Task: estimate the r²SCAN result for a (10-11) film of MgPd6Ga8 (about 12 Å thick (on the ordered crystal's own axes)).
Answer: work function φ 4.5 eV

Q: What does HSE give for a (10-10)-oriented slab of TaCrGe (about 12 Å thick (on the ordered crystal's own axes), with Nb for the outermost Ta) (remark: doubtful)?
A: The work function φ is 4.0 eV.